At the PBE+D3(BJ) level, a 2D form of In2SeS in P63mc (1L) (remark: doubtful) shows an electron affinity of 4.54 eV.